compound & space group & method & E_f [eV atom⁻¹] \\
\hline
BaBr2HgO2Pb & Cm & r2SCAN+rVV10 & -1.65 \\